Simulation summary

compound & system & method & remark & surface energy (mean of both faces, relative to the crystal and free HCl at 0 K) [J m-2] & excess energy over the bulk monoclinic (P21/c) polymorph and free HCl molecules at 0 K [meV per cation] \\
\hline
m-Hf0.5Zr0.5O2 (111) slab in vacuum (P21/c, 5 cation layers) & Hf and Zr in alternate planes, with 3 HCl taken up on each face per 49 Å² cell & one-shot HSE06 on r²SCAN+rVV10 orbitals and geometries & not checked against measurements & 0.05 & 14.0 \\